compound, symmetry, case, functional, remark, result
MgSiBi2, P4/mmm, -, PBEsol, -, "near-Fermi-level density of states (DOS, window half-width ≈ 0.2 eV) 0.541 states/eV per atom; Fermi-surface average of v_F 8.718 10⁵ m/s"
Pb3HgS4, #123, -, r²SCAN+rVV10, -, "near-Fermi-level density of states (DOS, window half-width ≈ 0.2 eV) 0.062 states/eV per atom"
CrIr3, Pm-3m, +2.25% shear strain between [110] and [001], LDA, -, "near-Fermi-level density of states (DOS, window half-width ≈ 0.2 eV) 0.742 states/eV per atom; Fermi-surface average of v_F 5.531 10⁵ m/s; spin polarization near E_F 35.03 %; largest atomic spin magnetic moment 1.308 μB"
Y4FeRuCo2, Pm, -0.75% biaxial strain in the (010) plane, HSE06, "doubtful: the cells may be in different spin or electronic states, so their differences needn't come from the stated change", "near-Fermi-level density of states (DOS, window half-width ≈ 0.2 eV) 0.576 states/eV per atom; spin polarization near E_F -13.56 %; largest atomic spin magnetic moment 3.039 μB; ΔE vs. the undeformed cell 0.471 meV per atom"
Ba2HfTaO6, #123, -2% biaxial strain parallel to (110), r2SCAN, -, "near-Fermi-level density of states (DOS, window half-width ≈ 0.2 eV) 0.231 states/eV per atom; average in-plane stress (tensile positive) -8.584 GPa"
CaYSeS, #160, -, HSE06, -, "near-Fermi-level density of states (DOS, window half-width ≈ 0.2 eV) 0.296 states/eV per atom; Fermi-surface average of v_F 7.160 10⁵ m/s"
Hf2CoCu3Al2, #156, -, optB88-vdW, -, "near-Fermi-level density of states (DOS, window half-width ≈ 0.2 eV) 0.533 states/eV per atom"
Co5CuAl4, #123, -, r²SCAN+rVV10, -, "near-Fermi-level density of states (DOS, window half-width ≈ 0.2 eV) 0.586 states/eV per atom; spin polarization near E_F -54.67 %; largest atomic spin magnetic moment 1.111 μB"